Computed values

Al6Si4Sb (space group R-3c) was studied in r2SCAN, from the optical spectrum, where its plasma energy of the free electrons equals 4.82 eV.